{"compound": "a single N adatom on Zr(0001)", "method": "DFT (PBEsol)", "nearest-neighbor Zr distance at the saddle point of the minimum-barrier hop [Å]": 2.06, "adatom height at the transition state of the easiest hop, relative to the clean surface's outermost atom [Å]": 0.79, "absolute Hirshfeld spin moment of the adatom at the saddle point of the easiest hop [μ_B]": 0.00}